We ran LAK ΔSCF on r²SCAN geometries on a Zn atom (neighbours O at 1.95, 1.96, 2.00 and 2.05 Å; nearest metal Zn at 3.04 Å) in amorphous Ga-Zn-O with Ga:Zn = 1:1 (non-defective cell, melt-quench realization 5) (remark: not checked against measurements; a learned potential made the glass) and found that its XPS chemical shift ΔE$_{b}$ of the Zn 2p level relative to its mean in the defect-free film is -0.09 eV.
When a Na-on-Zn substitution complexed with a S-site vacancy in zinc-blende ZnS (charge +1, atom: Zn with 3 S at 2.24 to 2.25 Å, 3.0 Å from the defect) is calculated with PBEsol ΔSCF on r²SCAN geometries (remark: such values missed their lab check, which had only other elements), the Zn 2p core-level shift relative to the perfect crystal is 1.05 eV.
We ran PBEsol ΔSCF on HSE06 geometries on a Zn atom (bonded to 4 O at 1.86 to 2.18 Å; 2.7 Å from the defect's centre; 2.6 Å into the amorphous InGaZn4O7 from the interface) at an O vacancy (charge +2; 2.7 Å into the amorphous InGaZn4O7 from the interface) in a stack of amorphous HfO$_{2}$ film on amorphous InGaZn$_{4}$O$_{7}$ (remark: atoms' shifts narrowly missed their lab check; one small model of the interface; includes a wider rearrangement of the stack) and found that its ΔE$_{B}$(Zn 2p) relative to the same atom in the defect-free system is 0.50 eV, its Zn 2p chemical shift due to initial-state effects, relative to the same atom in the defect-free system is 0.58 eV and its ΔE$_{B}$^final(Zn 2p), screening term only, vs. the same atom without the defect is -0.08 eV.
We ran HSE06 ΔSCF on r²SCAN geometries on a Zn atom (with a share of the trapped electrons; neighbours O at 2.05, 2.11, 2.11 and 2.33 Å; nearest metal Ga at 2.41 Å; 5.27 Å from the defect) at interstitial H (charge -1; as a hydroxyl; nearest metals Ga at 2.3 Å, In at 2.6 Å, In at 2.8 Å, In at 2.8 Å and Ga at 3.0 Å) in amorphous oxide with a metal composition of In:Ga:Zn = 3:1:2 (remark: not checked against measurements; a learned potential made the glass; it may ionize in a larger cell; metals trap two of the electrons, and in HSE06 such forms are almost never as stable as charge +1; without the cell's charged background, about 0.2 eV higher per unit of positive charge) and found that its XPS chemical shift ΔE$_{b}$ of the Zn 2p level relative to its mean in the defect-free film is -0.48 eV.
We ran LAK ΔSCF on r²SCAN geometries on a Zn atom (with a share of the trapped electrons; neighbours O at 1.95, 1.99 and 2.05 Å; nearest metal In at 2.54 Å; 4.71 Å from the defect) at interstitial H (charge -1; as a hydroxyl; nearest metals Zn at 2.3 Å, In at 2.6 Å, Ga at 2.8 Å, In at 2.9 Å and Zn at 3.0 Å) in amorphous In-Ga-Zn oxide (In:Ga:Zn = 5:1:3) (remark: not checked against measurements; a learned potential made the glass; it may ionize in a larger cell; metals trap two of the electrons, and in HSE06 such forms are almost never as stable as charge +1; without the cell's charged background, about 0.2 eV higher per unit of positive charge) and found that its XPS chemical shift ΔE$_{b}$ of the Zn 2p level relative to its mean in the defect-free film is -0.16 eV.
When a Zn atom (bonded to 3 O at 1.81 to 1.94 Å; 2.4 Å from the defect's centre; 1.7 Å into the amorphous In3GaZn2O8 from the interface) at an O vacancy (charge +2; 0.1 Å into the amorphous HfO2 from the interface) in a stack of amorphous HfO$_{2}$ film on amorphous In$_{3}$GaZn$_{2}$O$_{8}$ is calculated with HSE06 ΔSCF (remark: atoms' shifts narrowly missed their lab check; one small model of the interface; includes a wider rearrangement of the stack; atoms move off their sites), the Zn 2p core-level shift with respect to the mean binding energy in the interior of a-In$_{3}$GaZn$_{2}$O$_{8}$ without the defect is 1.09 eV.
We ran r²SCAN ΔSCF on a Zn atom (neighbours O at 2.00, 2.02, 2.04 and 2.17 Å; H at 1.67 Å; nearest metal Ga at 2.89 Å; 1.67 Å from the defect) at interstitial H (charge -1; as H on metal; nearest metals Zn at 1.7 Å, In at 1.8 Å, Ga at 2.8 Å, Ga at 2.9 Å and Ga at 3.4 Å) in amorphous oxide with a metal composition of In:Ga:Zn = 1:4:1 (remark: not checked against measurements; a learned potential made the glass; usually not the lowest form at this charge; without the cell's charged background, about 0.2 eV higher per unit of positive charge) and found that its XPS chemical shift ΔE$_{b}$ of the Zn 2p level relative to its mean in the defect-free film is -0.31 eV.
When a Zn atom (with a share of the trapped electrons; neighbours O at 1.94, 2.05 and 2.08 Å; nearest metal Zn at 2.41 Å; 1.74 Å from the defect) at an O vacancy with one H 3.7 Å away (charge -1; as H on metal; the missing O was bonded to 1 In and 2 Zn; the metals nearest to the vacant site are Zn at 1.7 Å, In at 1.8 Å, Zn at 1.8 Å, Zn at 3.0 Å and In at 3.4 Å) in amorphous In-Zn-O with In:Zn = 2:1 is calculated with HSE06 ΔSCF on r²SCAN geometries (remark: not checked against measurements; a learned potential made the glass; it may ionize in a larger cell; metals trap two of the electrons, and in HSE06 such forms are almost never as stable as charge +1; without the cell's charged background, about 0.2 eV higher per unit of positive charge), the XPS chemical shift ΔE$_{b}$ of the Zn 2p level relative to its mean in the defect-free film is -0.32 eV.
We ran HSE06 ΔSCF on r²SCAN geometries on a Zn atom (with a share of the trapped electrons; neighbours O at 1.93, 2.03 and 2.07 Å; nearest metal Ga at 2.48 Å; 1.55 Å from the defect) at an O vacancy holding one H (charge -1; as H on metal; the missing O was bonded to 2 Ga and 2 Zn; nearest metals Zn at 1.6 Å, Ga at 1.8 Å, Ga at 2.1 Å, Zn at 2.2 Å and Ga at 3.2 Å) in amorphous Ga-Zn oxide (Ga:Zn = 5:1) (remark: not checked against measurements; a learned potential made the glass; metals trap two of the electrons; without the cell's charged background, about 0.2 eV higher per unit of positive charge) and found that its XPS chemical shift ΔE$_{b}$ of the Zn 2p level relative to its mean in the defect-free film is -0.53 eV.
We ran LAK ΔSCF on r²SCAN geometries on the metal atom (of those within 4 Å) whose 1s level changes most at interstitial H (charge +1) in amorphous oxide with a metal composition of In:Ga:Zn = 2:1:1 (remark: not checked against measurements; a learned potential made the glass; without the cell's charged background, about 0.2 eV higher per unit of positive charge; some sites aren't minima in HSE06; some sites include a lasting rearrangement of the glass) and found that its mean Zn 2p core-level binding-energy shift over 7 Zn sites (relative to the Zn mean in the defect-free film) is 0.24 eV, its Zn 2p BE shift vs. the defect-free film's Zn mean (lowest of 7 Zn sites) is -0.05 eV and its Zn 2p core-level binding energy shift relative to the Zn average in the defect-free film (maximum over 7 sites where the atom is Zn) is 0.68 eV.
When a Zn atom (with a share of the trapped electrons; neighbours O at 1.97, 2.00 and 2.00 Å; nearest metal Zn at 2.35 Å; 4.81 Å from the defect) at interstitial H (charge -1; as a hydroxyl; nearest metals Zn at 2.4 Å, Zn at 2.5 Å, Zn at 2.6 Å, Zn at 2.6 Å and Zn at 2.8 Å) in amorphous Ga-Zn-O with Ga:Zn = 1:5 is calculated with r²SCAN ΔSCF (remark: not checked against measurements; a learned potential made the glass; it may ionize in a larger cell; metals trap two of the electrons, and in HSE06 such forms are almost never as stable as charge +1; includes a lasting rearrangement of the glass; without the cell's charged background, about 0.2 eV higher per unit of positive charge), the XPS chemical shift ΔE$_{b}$ of the Zn 2p level relative to its mean in the defect-free film is -0.32 eV.
When a Zn atom (neighbours O at 1.86, 1.91, 2.01 and 2.17 Å; nearest metal In at 3.10 Å; 3.87 Å from the defect) at interstitial H (charge +1; as a hydroxyl; nearest metals Ga at 2.7 Å, Ga at 2.7 Å, In at 2.8 Å, In at 2.8 Å and In at 3.0 Å) in amorphous oxide with a metal composition of In:Ga:Zn = 4:1:1 is calculated with HSE06 ΔSCF on r²SCAN geometries (remark: not checked against measurements; a learned potential made the glass; without the cell's charged background, about 0.2 eV higher per unit of positive charge), the XPS chemical shift ΔE$_{b}$ of the Zn 2p level relative to its mean in the defect-free film is -0.47 eV.
When the nearest metal to an H on metal at an O vacancy holding one H (charge -1; with two electrons trapped on metals) in amorphous InGaZnO4 of low density (5.53 g/cm³) is calculated with HSE06 ΔSCF on r²SCAN geometries (remark: not checked against measurements; a learned potential made the glass; without the cell's charged background, about 0.2 eV higher per unit of positive charge; most sites may ionize in a larger cell; some sites include a lasting rearrangement of the glass; most sites are probably less stable than at charge +1), the mean Zn 2p core-level binding-energy shift over 8 Zn sites (relative to the Zn mean in the defect-free film) is 0.14 eV, the Zn 2p BE shift vs. the defect-free film's Zn mean (lowest of 8 Zn sites) is -0.31 eV and the Zn 2p core-level binding energy shift relative to the Zn average in the defect-free film (maximum over 8 sites where the atom is Zn) is 0.45 eV.
We ran HSE06 ΔSCF on r²SCAN geometries on a Zn atom (neighbours O at 1.94, 2.03, 2.08, 2.11 and 2.16 Å; nearest metal Zn at 2.68 Å; 2.79 Å from the defect) at interstitial H (charge +1; as a hydroxyl; nearest metals Zn at 2.2 Å, In at 2.5 Å, In at 2.7 Å, Zn at 2.8 Å and Zn at 2.9 Å) in amorphous In-Zn oxide (In:Zn = 1:2) (remark: not checked against measurements; a learned potential made the glass; without the cell's charged background, about 0.2 eV higher per unit of positive charge) and found that its XPS chemical shift ΔE$_{b}$ of the Zn 2p level relative to its mean in the defect-free film is -0.03 eV.
We ran HSE06 ΔSCF on r²SCAN geometries on a Zn atom (neighbours O at 1.83, 2.02, 2.07 and 2.07 Å; nearest metal Zn at 2.60 Å; 2.44 Å from the defect) at interstitial H (charge +1; as a hydroxyl; nearest metals Zn at 2.4 Å, Zn at 2.4 Å, Zn at 2.5 Å, Zn at 2.7 Å and In at 2.7 Å) in amorphous oxide with a metal composition of In:Ga:Zn = 1:1:4 (remark: not checked against measurements; a learned potential made the glass; without the cell's charged background, about 0.2 eV higher per unit of positive charge) and found that its XPS chemical shift ΔE$_{b}$ of the Zn 2p level relative to its mean in the defect-free film is 0.57 eV.
We ran HSE06 ΔSCF on r²SCAN geometries on a Zn atom (neighbours O at 1.88, 1.99, 2.00 and 2.03 Å; nearest metal Zn at 2.76 Å) in amorphous oxide with a metal composition of In:Ga:Zn = 2:1:3 (non-defective cell, melt-quench realization 5) (remark: not checked against measurements; a learned potential made the glass) and found that its XPS chemical shift ΔE$_{b}$ of the Zn 2p level relative to its mean in the defect-free film is -0.22 eV.
We ran HSE06 ΔSCF on r²SCAN geometries on a Zn atom (with a share of the trapped electrons; neighbours O at 1.96, 1.96 and 2.13 Å; nearest metal In at 2.61 Å; 4.0 Å from the defect) at interstitial H (charge -1; as a hydroxyl; nearest metals Zn at 2.3 Å, Zn at 2.3 Å, Zn at 2.5 Å, Zn at 2.5 Å and In at 2.6 Å) in amorphous In-Zn-O with In:Zn = 1:5 (remark: not checked against measurements; a learned potential made the glass; it may ionize in a larger cell; metals trap two of the electrons, and in HSE06 such forms are almost never as stable as charge +1; without the cell's charged background, about 0.2 eV higher per unit of positive charge) and found that its XPS chemical shift ΔE$_{b}$ of the Zn 2p level relative to its mean in the defect-free film is 0.07 eV.
When a Zn atom (neighbours O at 1.95, 2.08, 2.10 and 2.17 Å; H at 1.70 Å; nearest metal Ga at 2.82 Å; 1.7 Å from the defect) at an O vacancy with one H 2.9 Å away (charge -1; as H on metal; the missing O was bonded to 2 In, 1 Ga and 1 Zn; the metals nearest to the vacant site are In at 1.4 Å, Ga at 1.7 Å, In at 2.5 Å, Zn at 2.5 Å and In at 3.6 Å) in amorphous oxide with a metal composition of In:Ga:Zn = 3:1:1 is calculated with HSE06 ΔSCF on r²SCAN geometries (remark: not checked against measurements; a learned potential made the glass; metals trap two of the electrons, and in HSE06 such forms are almost never as stable as charge +1; without the cell's charged background, about 0.2 eV higher per unit of positive charge), the XPS chemical shift ΔE$_{b}$ of the Zn 2p level relative to its mean in the defect-free film is -0.03 eV.
We ran HSE06 ΔSCF on r²SCAN geometries on a Zn atom (neighbours O at 1.95, 1.99, 2.04 and 2.07 Å; nearest metal Zn at 2.81 Å; 2.44 Å from the defect) at interstitial H (charge +1; as a hydroxyl; nearest metals Zn at 2.4 Å, Zn at 2.4 Å, Zn at 2.5 Å, Zn at 2.5 Å and In at 3.0 Å) in amorphous In-Zn-O with In:Zn = 1:3 (remark: not checked against measurements; a learned potential made the glass; includes a lasting rearrangement of the glass; without the cell's charged background, about 0.2 eV higher per unit of positive charge) and found that its XPS chemical shift ΔE$_{b}$ of the Zn 2p level relative to its mean in the defect-free film is 0.11 eV.
We ran r²SCAN ΔSCF on HSE06 geometries on a Zn atom (bonded to 3 O at 1.97 to 2.16 Å and 1 Zn at 2.81 Å; 1.8 Å from the defect's centre; 2.9 Å into the amorphous InGaZn4O7 from the interface) at an O vacancy (charge 0; 2.2 Å into the amorphous InGaZn4O7 from the interface) in a stack of amorphous Al$_{2}$O$_{3}$ film on amorphous InGaZn$_{4}$O$_{7}$ (remark: atoms' shifts narrowly missed their lab check; one small model of the interface) and found that its Zn 2p core-level shift with respect to the mean binding energy in the interior of a-InGaZn$_{4}$O$_{7}$ without the defect is 0.54 eV.
When a Zn atom (with a share of the trapped electrons; neighbours O at 1.87, 1.94 and 2.05 Å; nearest metal In at 2.71 Å; 2.23 Å from the defect) at an O vacancy (charge 0; the missing O was bonded to 1 In and 3 Zn; nearest metals In at 1.5 Å, Zn at 1.9 Å, Zn at 2.2 Å, Zn at 2.9 Å and Zn at 3.3 Å) in amorphous In-Zn-O with In:Zn = 1:1 is calculated with HSE06 ΔSCF on r²SCAN geometries (remark: not checked against measurements; a learned potential made the glass), the XPS chemical shift ΔE$_{b}$ of the Zn 2p level relative to its mean in the defect-free film is -0.07 eV.
When a Zn atom (neighbours O at 1.94, 2.04, 2.11 and 2.43 Å; H at 1.75 Å; nearest metal In at 3.07 Å; 1.75 Å from the defect) at an O vacancy with one H 3.4 Å away (charge -1; as H on metal; the missing O was bonded to 3 In and 1 Zn; the metals nearest to the vacant site are In at 1.7 Å, In at 2.0 Å, In at 2.4 Å, In at 2.5 Å and Zn at 3.7 Å) in amorphous In-Zn-O with In:Zn = 5:1 is calculated with LAK ΔSCF on r²SCAN geometries (remark: not checked against measurements; a learned potential made the glass; the structure isn't a minimum in HSE06; it may ionize in a larger cell; metals trap two of the electrons, and in HSE06 such forms are almost never as stable as charge +1; without the cell's charged background, about 0.2 eV higher per unit of positive charge), the XPS chemical shift ΔE$_{b}$ of the Zn 2p level relative to its mean in the defect-free film is 0.54 eV.
We ran r²SCAN ΔSCF on a Zn atom (with a share of the trapped electrons; neighbours O at 1.95, 2.00 and 2.07 Å; nearest metal Ga at 2.41 Å; 4.01 Å from the defect) at interstitial H (charge -1; as a hydroxyl; nearest metals Zn at 2.2 Å, Zn at 2.4 Å, Zn at 2.4 Å, Zn at 2.5 Å and Zn at 2.6 Å) in amorphous Ga-Zn-O with Ga:Zn = 1:2 (remark: not checked against measurements; a learned potential made the glass; metals trap two of the electrons, and in HSE06 such forms are almost never as stable as charge +1; includes a lasting rearrangement of the glass; without the cell's charged background, about 0.2 eV higher per unit of positive charge) and found that its XPS chemical shift ΔE$_{b}$ of the Zn 2p level relative to its mean in the defect-free film is -0.36 eV.
When a Zn atom (bonded to 4 O at 1.94 to 2.09 Å; 4.7 Å from the defect's centre; 0.5 Å into the amorphous InGa3Zn2O8 from the interface) at an O vacancy with added H (charge +3; 4.2 Å into the amorphous InGa3Zn2O8 from the interface) in a stack of amorphous HfO$_{2}$ film on amorphous InGa$_{3}$Zn$_{2}$O$_{8}$ is calculated with HSE06 ΔSCF (remark: atoms' shifts narrowly missed their lab check; one small model of the interface; includes a wider rearrangement of the stack; atoms move off their sites; the passivant doesn't stay bonded at the defect), the Zn 2p core-level shift with respect to the mean binding energy in the interior of a-InGa$_{3}$Zn$_{2}$O$_{8}$ without the defect is 0.35 eV.